DFT results

PBEsol run on OH-terminated α-cristobalite SiO₂(101) with 4.9 single Si-OH groups per nm², band of the bend of OH bonded to Si (mixed with the Si-O stretch of OH bonded to Si; motion of the slab's own bonds; one mode per cell) at the reacting site before the step O-H* + BCl3 → O-BCl2* + HCl, cell area 1.6 nm² (remark: not checked against measurements) finished: surface-normal component of the infrared intensity per cell = 11 km/mol
PBEsol run on (110)-oriented silicon with hydrogen surface termination outside the reaction site, band of the symmetric Ge-H stretch of GeH3 bonded to Ge (one mode per cell) at the reacting site after the step GeH4(g) → GeH3* + H* (at two bonded surface atoms (bare Ge and bare Ge)), cell area 1.3 nm² (remark: not checked against measurements; the product may have lower forms) finished: surface-normal component of the infrared intensity per cell = 37 km/mol
PBEsol run on (0001) face of beta-Si₃N₄ carrying 6.0 NH₂ sites and 6.0 NH sites per nm², band of the scissor of NH2 bonded to Si (mixed with the scissor of NH2 bonded to Hf; the lower in wavenumber of 2 such; one mode per cell) at the reacting site before the step N-HfCl(NH2)2* + NH3 → N-Hf(NH2)3* + HCl (earlier: HfCl4 binds at N-H and loses Cl as HCl, then NH3 replaces the grafted group's Cl with NH2, releasing HCl (twice)), cell area 1.5 nm² (remark: not checked against measurements) finished: surface-normal component of the infrared intensity per cell = 20 km/mol